tetragonal Y₂AsN (P4/mmm) by RPA@r²SCAN (remark: doubtful: the cell and its end members may not have kept one structure) -> ΔE_mix vs. Fm3̄m YN and Fm3̄m YAs 472.5 meV per atom